Computed values

r²SCAN predicts that Co3Ni3Si2 in R3m has a 3d-projected local density of states at the Fermi level per eV per cobalt atom of 0.98, a 3d-projected local density of states at the Fermi level per eV per nickel atom of 1.04 and a 3p-projected local density of states at the Fermi level per eV per silicon atom of 0.24.
r²SCAN gives G-phase Sc6Ni16Ge7 an average Bader volume of Sc of 11.3 Å^3, an average Bader volume of Ni of 13.4 Å^3 and an average Bader volume of Ge of 14.7 Å^3.